{"compound": "In₂Ca₃O₆", "space_group": "No. 139", "method": "r2SCAN", "harmonic average of the effective mass of holes over crystal directions [m₀]": 0.903}
{"compound": "In3GaTeS3", "space_group": "Pm", "system": "+1.5% biaxial strain in the (001) plane", "method": "r2SCAN", "low-frequency dielectric constant": 15}